Simulation summary

## Sn on Ti's site in amorphous Ti35Al15N50, mean over sites
PBEsol on r2SCAN geometries results
remark: not checked against measurements; a learned potential made the glass; some hops don't start from their lowest state; some hops differ from the host atom's; only 1 site gave a value; sites were chosen for an easy hop of the host's atom
binding energy of the solute–V_Ti pair at neighbouring sites (positive = bound): 0.60 eV
vacancy-hop activation energy relative to Ti self-diffusion (migration barrier difference minus binding energy): -0.75 eV

## monoclinic gallia, oxygen vacancy paired with a calcium dopant on a gallium site, CN(Ga site) = 4 O at 1.84 Å on average, CN(O site) = 3 Ga at 1.91 Å on average, total moment 2 μ_B in the +3 charge state and 1 μ_B in the +2 charge state
HISS results
remark: the host also self-traps holes; such values missed their lab check
E_abs for hole photoemission to the valence band from q = +3 (vertical): 2.50 eV

## amorphous SiO2 surface with 4.1 OH groups per nm², band of the antisymmetric Si-O stretch of O bonded to two Si (mixed with the rock of CH3 bonded to N; antisymmetric N-C stretch of CH3 bonded to N; one mode per cell) at the reacting site after the step O-H* + SiMe2(NMe2)2 → O-SiMe(NMe2)2* + CH4, cell covering 1.5 square nanometres
rev-vdW-DF2 results
remark: one small patch, and a learned potential made the glass; the product may have lower forms
d_avg of the bonds involved in the stretching mode: 1.627 Å

## anatase titania [I41/amd], chromium dopant on a titanium site, charge +2, spin 1, about Cs symmetry, nucleus: O with 1 Cr at 1.78 Å and 2 Ti at 2.02 Å, 1.78 Å from the atom with the most spin
hybrid DFT (HSE06) results
remark: a lower, rearranged state exists; the ground state is unsure
PAW-sphere p spin population of the atom: -0.035 electrons

## ZrSiO4 [I41/amd], vacancy of Si, net spin 0 μB at charge -2 and 1 μB at charge -3, in a metastable form at charge -3
HISS results
remark: one charge is never the lowest (negative U)
generalised configuration coordinate offset ΔQ between the -2 and -3 charge states: 2.30 amu^½ Å
maximum atomic displacement between charge states -2 and -3: 0.15 Å

## MoN [Pnma], Mg migration by the vacancy mechanism, on Mo's site, paired with a vacancy of Mo, axes b < c < a
DFT (r2SCAN) results
remark: a structure wasn't relaxed in its final electronic state
magnesium Bader net charge in the minimum-energy state: 1.72 e
local magnetic moment on Mg in the most stable configuration: 0 μB
ground-state relaxation volume: -5.0 Å^3
minimum Mg-N distance in the ground state: 2.13 Å

## homogeneous gas reaction in which GeH3Cl and SiH4 swap ligands to yield GeH4 and SiH3Cl
CCSD(T)//ωB97X-D3(BJ) results
remark: not checked against measurements; its basis overbinds saddles with such heavy atoms, so the barrier is probably too low
activation enthalpy at 298 K relative to the separated reactants on the singlet surface: 190.9 kJ mol⁻¹

## chromium at the Σ5 (001) twist grain boundary in face-centered cubic rhodium, substitutional at the most compressed Rh site, one solute per 0.72 nm²
DFT (r2SCAN) results
remark: this method missed its lab check
E_seg relative to a substitutional site in bulk Rh (negative if bound): 0.00 eV

## dissociation step Mo(NH2)(PF3)3(ad) → Mo(PF3)3(ad) + NH2(ad) on β-Mo2N(001) with mixed Mo/N termination
RPBE//rev-vdW-DF2 results
activation barrier relative to the adsorbed reactant: 0.85 eV

## cobalt disilicide [Fm-3m], He_{i} migration, path involves Co kick-out, forming He_Co
r2SCAN + harmonic transition-state theory results
remark: not checked against measurements; one saddle of the network is mostly a move of host atoms, with an assumed prefactor
common logarithm of the diffusion constant in m² s⁻¹ at 100 °C: -38.7
common logarithm of the diffusion constant in m² s⁻¹ at 400 °C: -23.9
common logarithm of the diffusion constant in m² s⁻¹ at 800 °C: -17.1
diffusion activation energy Q (from the slope of the Arrhenius plot at 400 °C): 2.45 eV
log₁₀ of the diffusivity prefactor in m²/s at 400 °C: -5.5

## reaction of the SiGe model cluster Si(GeH3)2(OH)-GeH3 with OH⁻ and N(CH3)4⁺ in water that breaks the Si–Ge bond, 3 additional explicit water molecules, 1 M preassociated etchant, associative pathway
ωB97M-V/SMD//B3LYP-D4 results
remark: this method missed its lab check
Gibbs free energy of the reactant complex relative to the separated reactants at 25 °C: -22.1 kJ mol⁻¹
G_rel of the 1st TS (forming Si–O bond, 25 °C, zero at separated reactants): 33.9 kJ mol⁻¹
Gibbs free energy at 25 °C of adduct intermediate Int1 referenced to the infinitely separated reactants: -0.2 kJ mol⁻¹
ΔG(IM2) relative to isolated reactants (bond cleaved, new group on central atom, T = 25 °C): -31.4 kJ mol⁻¹
G_rel of the 3rd TS (H transfer, T = 25 °C, zero at separated reactants): -14.5 kJ mol⁻¹
G_rel of the product complex (25 °C, reference: infinitely separated reactants): -91.8 kJ mol⁻¹

## an extra Ni atom in amorphous silicon oxycarbide with 9% C and no H, charge -1, Fermi level at mid-gap, mean over cells' lowest sites
DD-PBE0 on r2SCAN geometries results
remark: not checked against measurements; the glass is a bond-switching model
solution energy referenced to the isolated Ni atom: -0.33 eV

## an extra Nb atom in amorphous InGaZnO4, charge +5, mean over cells
DFT (r2SCAN) results
remark: not checked against measurements; a learned potential made the glass; a saddle is unconfirmed; a lower path may be missing
barrier for 10 Å migration out of its deepest site: 5.04 eV

## COOH/Ru(0001) precovered with cod at a density of 1.3 nm⁻², 1.59 nm² cell, cod: 1,5-cyclooctadiene
RPBE//rev-vdW-DF2 results
remark: the same calculation in rev-vdW-DF2 missed its lab check on clean surfaces; the clean surface's cell may differ in width
ΔE_ads relative to the clean surface (positive = weaker adsorption): -0.06 eV

## the second intermediate in the aqueous cleavage of the Ge-Ge bond of Ge(OGeH3)3-GeH3 (a cluster model of germanium under its native oxide) by HF2⁻, 3 further explicit waters, etchant at 1 mol/L, associative path; at this point: with the bond broken and a new group on the center
B3LYP-D4/C-PCM results
d(Ge–Ge) for the bond to the leaving group: 4.178 Å
Ge–F bond distance (new bond): 1.771 Å
entering group–reaction centre–leaving group bond angle: 164 degrees

## OH-terminated m-HfO2(001) (7.6 bridging OH nm⁻²), surface Hf atom (bonded to 6 O, and to O of the adsorbate; 1.1 Å below the adsorbate-free surface's top heavy atom) beside intact adsorbed MoO2Cl2, adsorption density 0.95 nm⁻²
r2SCAN+rVV10 results
smallest bond length d(Hf–O): 2.02 Å
longest Hf-O bond distance: 2.23 Å
Hf–O bond length to the adsorbate: 2.29 Å